Computed values

Calculations on the surface reaction (CH3)2NNH2* → N(CH3)2* + NH2* on the (111) facet of Rh precovered with 1.9 acac nm⁻² (1.57 nm² cell, acac: acetylacetonate) with rev-vdW-DF2 yield a d(N–N) at the saddle point for the bond being cleaved of 2.72 angstrom, an imaginary frequency of the transition state (magnitude, rigid slab) of 88 cm-1, a Q_ads^TS (Bader, net) of -0.19 e and a zero-point energy correction to the forward activation energy of -0.20 eV.